When K2CuInCl6 (Fm-3m) is calculated with r2SCAN+rVV10, the electron band mass is 0.28 m0.
We ran DFT (r2SCAN) on Ba3LaNb3O12 (R3m) and found that its electron band mass is 2.10 m0.
We ran r2SCAN+rVV10 on RbPbI3 (Pnma) and found that its electron band mass is 0.54 m0.
We ran r2SCAN+U on MnGeTeO6 (P312) and found that its electron band mass is 0.38 m0.
When C3S2Cl4 (P21/c) is calculated with r2SCAN+rVV10, the electron band mass is 3.00 m0.
We ran r2SCAN+U+rVV10 on Rb2CrCl4 (Cmce) and found that its electron band mass is 1.60 m0.
When SrCa2S3 (Immm) is calculated with DFT (r2SCAN), the electron band mass is 0.43 m0.
We ran r2SCAN+rVV10 on KRhTe2 (R-3m) and found that its electron band mass is 0.28 m0.
When LiSrP (P-6m2) is calculated with DFT (r2SCAN), the electron band mass is 0.94 m0.
When RbNa2AcBr6 (R3) is calculated with r2SCAN+rVV10, the electron band mass is 0.38 m0.
We ran DFT (r2SCAN) on Ca3Ce2TiAs6 (C2/m) and found that its electron band mass is 1.80 m0.
When Cs2Bi2PuS6 (C2/m) is calculated with r2SCAN+rVV10, the electron band mass is 39.00 m0.
When Co3PaO6 (P-1) is calculated with r2SCAN+U, the electron band mass is 2.40 m0.
We ran r2SCAN+rVV10 on Ag2WS4 (I-42m) and found that its electron band mass is 2.00 m0.
When C4H8BF4LiO (P21/c) is calculated with r2SCAN+rVV10, the electron band mass is 1.30 m0.
We ran DFT (r2SCAN) on Sr3Sc2Ge3O12 (Ia-3d) and found that its electron band mass is 0.49 m0.
When C4H2Cl2N2 (P21/c) is calculated with r2SCAN+rVV10, the electron band mass is 5.90 m0.
We ran DFT (r2SCAN) on Sr5Ru4O15 (P-3c1) and found that its electron band mass is 6.50 m0.
We ran DFT (r2SCAN) on MnGa2Se2S2 (C2) and found that its electron band mass is 1.50 m0.
When SiH2S (Pmmn) is calculated with r2SCAN+rVV10, the electron band mass is 0.66 m0.
We ran DFT (r2SCAN) on KCOF3 (P21/c) and found that its electron band mass is 0.61 m0.
We ran DFT (r2SCAN) on K2PdBrF3 (Amm2) and found that its electron band mass is 1.40 m0.
We ran r2SCAN+rVV10 on Y2Te3 (Fddd) and found that its electron band mass is 0.34 m0.
We ran r2SCAN+U+rVV10 on Rb2MnBr5 (I4mm) and found that its electron band mass is 2.60 m0.
When Ba3(PO4)2 (R-3m) is calculated with DFT (r2SCAN), the electron band mass is 1.30 m0.
We ran r2SCAN+rVV10 on Na3AlTe3 (P21/c) and found that its electron band mass is 1.00 m0.
We ran DFT (r2SCAN) on Ba2PuTcO6 (Fm-3m) and found that its electron band mass is 47.00 m0.
When K3NaPd2F9 (P-3m1) is calculated with DFT (r2SCAN), the electron band mass is 7.40 m0.
We ran r2SCAN+rVV10 on HgCdS2 (Pna21) and found that its electron band mass is 0.10 m0.
When ordered Cs1.5Rb0.5MnBr4 (P-3m1) is calculated with r2SCAN+U+rVV10, the electron band mass is 0.47 m0.
When Ca2Al3O5(OH)3 (Cmce) is calculated with DFT (r2SCAN), the electron band mass is 0.45 m0.
When Mg2Ti3O8 (P63mc) is calculated with DFT (r2SCAN), the electron band mass is 2.90 m0.